{"compound": "ordered ZnSe₀.₅Te₀.₅", "space_group": "R3̄m, no. 166", "method": "GGA-PBEsol", "V/N [Å³/atom]": 20.4}